Computed values

[DFT-HSE06] Mn4Pd8MgInBi2 in C2/m: total magnetic moment per atom = 1.18 μB per atom
[mBEEF] Pt10NiPd in P2/m: total magnetic moment per atom = 0.13 μB per atom
[DFT-HSE06] InFeGaF6 in C2, moments aligned ↑↑↓↓: total magnetic moment per atom = 0.00 μB per atom
[DFT (LDA)] RuPtAgAl in F-43m: total magnetic moment per atom = 0.06 μB per atom
[AM05] Co3NiCu2 in Amm2: total magnetic moment per atom = 0.91 μB per atom
[r2SCAN-L] MnPt4Pd3 in I4/mmm: total magnetic moment per atom = 0.67 μB per atom
[DFT-r2SCAN] FePt3Ni2 in P1, Cm configuration: total magnetic moment per atom = 0.99 μB per atom
[DFT-r2SCAN] SrLaVO4 in Cmmm: total magnetic moment per atom = 0.29 μB per atom
[DFT-r2SCAN] CuGeF4 in C2/c, at 3 gigapascals: total magnetic moment per atom = 0.17 μB per atom
[DFT-PBEsol] Fe13Ge3 in Pm-3m, -3% uniaxial strain along [111]: total magnetic moment per atom = 1.49 μB per atom
[DFT (LDA)] hexagonal Ni3In: total magnetic moment per atom = 0.12 μB per atom
[DFT-r2SCAN] Ba3FeTa2O9 in P-3m1, (0001)-plane biaxial strain: +3%, cell clamped out of plane: total magnetic moment per atom = 0.27 μB per atom
[BEEF-vdW] VCo2 in Immm, using the VPt2 cell parameters (remark: doubtful): total magnetic moment per atom = 0.61 μB per atom
[DFT-r2SCAN] Mo4MnGaSe8 in F-43m, (111) in-plane biaxial strain of -1%: total magnetic moment per atom = 0.29 μB per atom
[DFT-PBEsol] Mg3MnO4 in Cmmm (remark: not the ground state): total magnetic moment per atom = 0.62 μB per atom
[DFT-PBEsol] IrCo3Ni3 in R3m: total magnetic moment per atom = 1.00 μB per atom